DFT results

At the DFT-PBEsol level, BaSrTi₂O₆ (BST50) (space group Cm) shows a formation energy of -3.2 eV per atom. At the r2SCAN+rVV10 level, Ti₄SeTe₇ (space group P3m1) shows a formation energy of -0.8 eV per atom. According to DFT-r2SCAN, K2Pd (space group P6/mmm) has a formation energy of 0.2 eV per atom. According to PET-OMat-S (machine-learned potential), Cd₆S₂SeTe₃ (space group C2/m) has a formation energy of -0.4 eV per atom. According to PBEsol+D3(BJ), GeC (germanium carbide) (space group R3m) (remark: doubtful: it includes the strain energy of another functional's geometry) has a formation energy of 0.3 eV per atom. According to DFT-PBEsol, Ti4Ag3Au5 (space group I4mm) (I4mm order with 30% unlike pairs) has a formation energy of -0.2 eV per atom. According to DFT-PBEsol, Sb4Al3P6As (space group R3m) has a formation energy of 0.0 eV per atom. According to DFT-r2SCAN, MnAlGe (manganese aluminum germanide) (space group I4mm) has a formation energy of -0.1 eV per atom. According to DFT-r2SCAN, Al₃Te₂Se₂ (space group C2/m) has a formation energy of -0.6 eV per atom. According to DFT-r2SCAN, SnZnSe2 (space group I-42d) (remark: doubtful: it relaxed to a cell whose proportions differ from the given one's by over 8%) has a formation energy of -0.4 eV per atom. According to DFT-r2SCAN, Sr₂Ag₂NiO₂Se₂ (space group I4/mmm) has a formation energy of -1.5 eV per atom. According to DFT-r2SCAN, Sr₂PdGa₃ (space group P6̄m2) has a formation energy of -0.6 eV per atom. At the optB88-vdW level, Au₇AgCuSn₃ (space group Imm2) (remark: doubtful: it includes the strain energy of another functional's geometry) shows a formation energy of 0.0 eV per atom. According to DFT-PBEsol, Ti₃Nb₃Ir₂ (space group Pmm2) has a formation energy of -0.5 eV per atom. According to vdW-DF-C09, In₂AgAu₃Sn₃ (space group P3m1) has a formation energy of -0.1 eV per atom. According to DFT-r2SCAN, CoNi4 (space group I4/m) has a formation energy of 0.0 eV per atom.